First-principles data

- Ag$_3$Co$_3$Sn$_2$ (R3m, No. 160): LDA (remark: doubtful) ΔH$_f$ 0.29 eV atom⁻¹